Computed values

## interstitial H near the interface of nitrided SiO2 on Si0.75Ge0.25(110) strained to Si, 9.5 Å inside the Si₀.₇₅Ge₀.₂₅ from interface no. 1, bonded to 2 Si for the +1 charge state, to 1 Si for the -1 charge state
TASK results
remark: one site in one model; shallow levels aren't counted
stable charge with the Fermi level at the VBM of Si0.75Ge0.25: 1 e
stable charge with the Fermi level at the CBM of Si0.75Ge0.25: -1 e